At the rev-vdW-DF2 level, CH3O(ads) on CH2CHCH2-precovered Ru(0001) with a CH2CHCH2 areal density of 2.9 × 10^14 cm⁻² (surface cell area 1.02 nm²) shows a net Bader charge on the adsorbate of -0.52 e, a work function change on adsorption of -0.25 eV and a highest harmonic wavenumber of the adsorbate of 2966 cm-1.